crystal; symmetry; system; theory; remark; result
corundum (Al₂O₃); -; sodium atom occupying an aluminum lattice site; HSE06; -; emission width at 300 K (electron capture at charge -1) 0.88 eV
AlN; -; niobium atom occupying an aluminum lattice site; DD-RSH-CAM; -; emission width at 300 K (hole capture at charge +1) 0.66 eV
Dy₂O₃; Ia3̄; titanium atom occupying a dysprosium lattice site, Wyckoff 8a site, 6-fold coordinated by O, mean neighbour distance 2.28 Å; HSE06; this method missed its lab check on levels; emission width at 300 K (hole capture at charge 0) 0.71 eV
zinc-blende CdS; F-43m; Cu on Cd's site; HSE06; this method missed its lab check on levels; emission width at 300 K (electron capture at charge 0) 0.29 eV